Calculated properties

Q: What does r2SCAN+rVV10 give for an unsupported (-111) nanosheet comprising 6 cationic layers of m-ZrO2 (P21/c) (clean surface, 2×1 supercell) (remark: the same calculation in HSE06 missed its lab check; the k-mesh can miss a band edge)?
A: The ionisation energy (from the bulk band edge, mean of both faces) is 7.17 eV.

Task: estimate the r2SCAN+rVV10 result for an unsupported 4-cation-layer (010) slab cleaved from ferroelectric o-Hf0.5Zr0.5O2 (Pca21) ([001] polar axis, Hf and Zr on alternating atomic planes, pristine surfaces) (remark: the same calculation in HSE06 missed its lab check; the k-mesh can miss a band edge).
Answer: ionisation energy (from the bulk band edge, mean of both faces) 7.71 eV

Q: What does one-shot HSE06 on r2SCAN+rVV10 orbitals and geometries give for Pmn21-HfO2 (polar orthorhombic) as a freestanding (011) slab 5 cation layers thick (indexed on a 3.4 × 5.1 × 3.8 Å cell, 1×2 cell, with 1 × (O²⁻ added on the positive face and O²⁻ taken off on the negative face) per 87 Å² cell) (remark: this method missed its lab check; it may have no barrier to the lower form; only metastable; the k-mesh can miss a band edge)?
A: The ionisation energy (from the bulk band edge, polarization's positive face) is 8.13 eV and the ionisation energy (from the bulk band edge, polarization's negative face) is 8.67 eV.

Q: What does one-shot HSE06 on r2SCAN+rVV10 orbitals and geometries give for a suspended 8-cation-layer-thick TiO2 membrane cut parallel to the (001) plane of anatase (I41/amd) (no adsorbates) (remark: this method missed its lab check; the k-mesh can miss a band edge)?
A: The ionisation energy (from the bulk band edge, mean of both faces) is 7.93 eV.